r2SCAN predicts that orthorhombic IrSb$_{2}$ in Pnnm, orthorhombic has an interband ε2 (0.5 eV) of 9.7, an interband ε2 (0.75 eV) of 6.4, an interband ε2 (1 eV) of 8.9, an interband ε2 (1.25 eV) of 8.9, an interband ε2 (1.5 eV) of 9.1 and an interband ε2 (2 eV) of 11.
r2SCAN gives cubic ZnPtRuMn in F$\bar{4}$3m, cubic an interband ε2 (0.5 eV) of 57, an interband ε2 (0.75 eV) of 48, an interband ε2 (1 eV) of 43, an interband ε2 (1.25 eV) of 40, an interband ε2 (1.5 eV) of 31 and an interband ε2 (2 eV) of 26.